| Formula | Method | Ti-N distance in the transition state (breaking bond) [Å] | Magnitude of the transition state's imaginary frequency (rigid slab) [cm-1] | Net Bader charge on the adsorbate in the transition state [e] | Zero-point correction to the forward barrier [eV] |
|---|---|---|---|---|---|
| the reaction Ti(NH3)I* → TiI* + NH3* on N/Ti-terminated TiN(100) | rev-vdW-DF2 | 2.73 | 82 | 0.22 | -0.02 |